| compound | symmetry | functional | net moment [μB per atom] |
|---|---|---|---|
| anhydrous zinc sulfate | Pnma | r²SCAN+rVV10 | 0.00 |
| ThK2P2 | P-3m1 | r²SCAN+rVV10 | 0.00 |
| Chevrel-phase Mo3CuS4 | P-1 | r²SCAN | 0.00 |
| Li3SO4Br | P4/nmm | r²SCAN | 0.00 |